DFT results

At the an optimally tuned hybrid (PBE-based) level, Ca2Ge3O8 [C2/m] shows an optimally tuned short-range exact-exchange fraction of 28.2 % and a Wannier function spread (tuning orbital) of 0.91 Å².
According to an optimally tuned hybrid (PBE-based), rosiaite-type SrSb2O6 has an optimally tuned short-range exact-exchange fraction of 26.4 % and a Wannier function spread (tuning orbital) of 0.91 Å².